Calculated properties

According to MACE-MPA-0 (machine-learned potential), In2 Se1 Te1 (space group Fmmm, no. 69) has an energy of formation of -0.38 eV/atom.
According to DFT-LDA, C7 Ge1 Si4 (space group Amm2, no. 38) (remark: doubtful: it includes the strain energy of another functional's geometry) has an energy of formation of 1.03 eV/atom.
According to DFT (r2SCAN), Co1 Hf2 In1 (space group P4/mmm, no. 123) (alternating spin-up and spin-down (001) planes) has a net moment of 0.00 μB/atom.
According to DFT (PBEsol), Hf1 Si3 Ti2 (space group C2, no. 5) has a density of states within about 0.4 eV of the Fermi level of 0.413 states/eV per atom.
According to MACE-MPA-0 (machine-learned potential), Cr2 O6 Sc1 V1 (space group R3, no. 146) (remark: not the ground state; without LO-TO splitting) has a top optical phonon of 664 cm-1.
According to rVV10, C3HClTe3 (space group P21/c, no. 14) has a volume of 23.0 Å³/atom.
At the DFT (r2SCAN) level, Pt2AgCu2 (space group I4mm) shows a density of states within about 0.2 eV of the Fermi level of 0.631 states/eV per atom.
According to DFT (PBEsol), F6 V1 Zr1 (space group I4/mmm, no. 139) has a largest spin moment on one atom of 2.535 μB.